DFT results

Calculations on a F_{O}-Fe_{Ga} pair in β-Ga2O3 (charge 0, spin 2, on the O site with 3 Ga at a mean 1.91 Å and the Ga site with 6 O at a mean 2.00 Å, about C1 symmetry, nucleus: O with 2 Ga at 1.80 to 1.90 Å and 1 Fe at 2.06 Å, 2.06 Å from the atom with the most spin) with r2SCAN on HSE06 geometries (remark: in a test radical the isotropic part was over 25% off the all-electron value) yield an isotropic hyperfine interaction with the oxygen-17 nucleus of -12.9 MHz and a ¹⁷O anisotropic HFCC A_aniso (A∥ = A_iso + 2A_aniso) of -1.88 MHz.
Calculations on a free-standing 0.43 nm diameter [110] nanowire of Mo3Si (Pm-3n) (periodic Mo5Si2 cell of 7 atoms, current parallel to the wire, at 300 K) with PBEsol + non-self-consistent spin-orbit coupling on rescaled r2SCAN geometries (remark: not checked against measurements; functionals differ widely on its moments) yield a ballistic conductance for a Fermi level shift of -0.2 eV of 0.0557 G₀, a ballistic conductance for a Fermi level shift of -0.1 eV of 0.0012 G₀, a ballistic conductance for a Fermi level shift of +0.1 eV of 0.0016 G₀ and a ballistic conductance for a Fermi level shift of +0.2 eV of 0.0697 G₀.